r2SCAN+rVV10 run on methylated amorphous SiO2 as a model for SiOCH, with 2.8 Si–CH3 nm⁻² and 1.4 OH nm⁻², bis(2,4-dimethylpentadienyl)ruthenium adsorbed on a full inhibitor layer of acetic acid (bound by AcOH + OH* → C2H3O2* + H2O; 0.7 per nm²), 1.45 nm² surface unit cell (remark: not checked against measurements; one patch of a glass that a learned potential made; the slab may have a lower form) finished: molecular adsorption energy (negative if bound) = -0.62 eV
HSE06-D3(BJ)//r2SCAN+rVV10 run on a-Si3N4 slab terminated by NH2 (4.3 nm⁻²) and NH (4.3 nm⁻²), methoxo(methyl)bis(methylcyclopentadienyl)hafnium adsorbed on a full inhibitor layer of acetylacetone (enol) (bound by Hacac + NH2* → C5H7O2* + NH3; 3.4 per nm²), 1.16 nm² surface unit cell (remark: not checked against measurements; one patch of a glass that a learned potential made; the slab has a lower form) finished: molecular adsorption energy (negative if bound) = -0.83 eV
r2SCAN+rVV10 run on bare TiN(100), MoO2Br2 adsorbed on a full inhibitor layer of butanethiol (bound by BuSH → C4H9S* + ½ H2; 5.6 per nm²), less one molecule per cell,, 1.78 nm² cell (remark: not checked against measurements; it binds more strongly between the inhibitors; its electronic state is in doubt; the reference layer relaxed to a lower form) finished: molecular adsorption energy (negative if bound) = -0.48 eV
HSE06-D3(BJ)//r2SCAN+rVV10 run on amorphous Al2O3 with 7.2 OH per nm², carrying the product of MoCl5 → MoCl4* + Cl* (with one of the surface's O pulled off it and onto the Mo in the product's settled form, so that the unit has no bond to the surface), H2 adsorbed, 1.11 nm² surface unit cell (remark: not checked against measurements; one patch of a glass that a learned potential made; the precursor's own reaction is doubtful; the slab has a lower form) finished: molecular adsorption energy (negative if bound) = -0.08 eV